transition state for inward diffusion of O at Ti$_{5}$Si$_{3}$(0001) with mixed Si/Ti termination, the most weakly bound atom of an adsorbed layer of 10.4 O atoms/nm² (5 per cell), with the others left on the surface, between its most stable site up to 2.15 Å deep and that 2.15 to 4.3 Å deep
functional: rev-vdW-DF2
height of O above the clean surface's top atoms: -2.63 Å
distance from O to the nearest Ti: 1.88 Å
distance from O to the nearest other O of the layer: 3.84 Å
Bader charge of O: -1.27 e

the product complex of the gas-phase silylation Ta(N(CH3)2)5 + Si2H6 → Ta(N(CH3)2)4(SiH3) + SiH3N(CH3)2, singlet
functional: ωB97M-V//ωB97X-D3(BJ)
remark: not checked against measurements
enthalpy at 298 K relative to the separated reactants: -3.5 kJ/mol

Ir(111)-(2×2)-O (θ = 1/4, fcc sites), Si atom (bonded to 2 C and 2 Cl) of intact adsorbed SiMe2Cl2, coverage 0.98 per nm²
functional: r2SCAN ΔSCF on r2SCAN+rVV10 geometries
remark: its lab check passed, but had no case like this; at best metastable, as a reacted form is lower
core-level Si 2p3/2 binding energy (from the Fermi level, calibrated to one measured line): 101.67 eV

the reaction TaH2(NH2)Cp2* → TaH(NH2)Cp2* + H* on N-terminated ε-TaN(10-11)
functional: optB88-vdW//rev-vdW-DF2
remark: the same calculation in rev-vdW-DF2 missed its lab check; an H atom lies under the surface at this top, so a lower path may exist
activation barrier from the adsorbed reactant: 0.74 eV

bare amorphous Al2O3, etch step COF2(g) → COF (on 1 Al and 1 O) + F (on 1 Al), with the surface's O-Al parted (COF2 breaking its C-F bond), 1.11 nm² cell
functional: rev-vdW-DF2//r2SCAN+rVV10
remark: not checked against measurements; one patch of a glass that a learned potential made
reaction energy (from the separated reactants to the product): -1.57 eV

vacancy-compensated Sr-doped Pca2₁ Hf$_{0.5}$Zr$_{0.5}$O$_{2}$, Sr on 3.12% of cation sites and vacancies on 1.56% of O sites, clamped to the polar phase's (111) plane at -2% biaxial strain, in its own lowest orientation, one quasi-random Zr16Hf15SrO63 cell
functional: HSE06 on r2SCAN+rVV10 geometries
remark: not checked against measurements
energy relative to the polar Pca21 film: 0.0 meV per formula unit

amorphous Ga2O3, O atom (bonded to 3 Ga; 1.76 Å from the defect) at an O vacancy (charge +2; the missing O was bonded to 3 Ga; nearest metals Ga at 1.8 Å, Ga at 2.5 Å, Ga at 2.5 Å, Ga at 2.5 Å and Ga at 3.1 Å)
functional: r²SCAN
remark: not checked against measurements; a learned potential made the glass; includes a lasting rearrangement of the glass; without the cell's charged background, about 0.2 eV higher per unit of positive charge; with the core hole its sign may differ
initial-state O 1s binding-energy shift (relative to its element's mean in the defect-free film): 0.87 eV
initial-state O 1s binding-energy shift (relative to the same atom without the defect): 0.76 eV

reaction Pt(MeCp)(CH3)2* → Pt(CH3)2* + (MeCp)* on Si-terminated PtSi(011) (axes b < a < c)
functional: harmonic transition-state theory on RPBE//rev-vdW-DF2
remark: a pose with a barely broken bond is lower
log10 of the backward rate constant in s⁻¹ (300 °C, per site at unit coverages): -0.9

amorphous phase of In-Ga-Zn-O with 1:2:1 cation stoichiometry, O atom (bonded to 2 Ga and 1 Zn at 1.82 to 1.95 Å), defect-free, quenched sample 7
functional: r2SCAN with semicore states
remark: such values missed their lab check; a learned potential made the glass
quadrupole coupling C_Q of ¹⁷O: -4.92 MHz

Ga_Si near the SiO$_{2}$/Al$_{0.25}$Ga$_{0.75}$N heterointerface on the polar faces, 2.0 Å into the amorphous SiO2 from interface 2, the N face, (000-1), of Al0.25Ga0.75N against SiO2, at a site bonded to 1 N + 3 O
functional: HSE06
remark: one site in one model; one charge is only metastable; not converged with the cell's size; a broken-symmetry spin state; this method missed its lab check
transition level above valence band of Al0.25Ga0.75N (+1/0): -0.02 eV
transition level below conduction band of Al0.25Ga0.75N (+1/0): 3.74 eV
transition level above valence band of amorphous SiO2 (+1/0): 0.83 eV
transition level below conduction band of amorphous SiO2 (+1/0): 6.64 eV

tetragonal (P42/nmc) Hf0.5Zr0.5O2 with Cr on 12.5% of the cation sites and compensating vacancies on 3.12% of the O sites, stress-free, one quasi-random Hf14Zr14Cr4O62 cell
functional: HSE06 on r2SCAN+rVV10 geometries
remark: the same calculation in r2SCAN+rVV10 missed its lab check; the tetragonal cell is distorted, and is tetragonal only on average
energy relative to the polar Pca21 phase: 18.3 meV per formula unit

Janus monolayer PbSnSe$_{2}$ of SnS type with Sn–Se in the top sublayer and Pb–Se in the bottom sublayer, relaxed from a polar start
functional: r2SCAN+rVV10
remark: not checked against measurements
valence band maximum relative to the vacuum above (at 0.83 of the way from Γ to X): -4.758 eV
conduction band minimum relative to the vacuum above (at 0.84 of the way from Γ to Y): -3.398 eV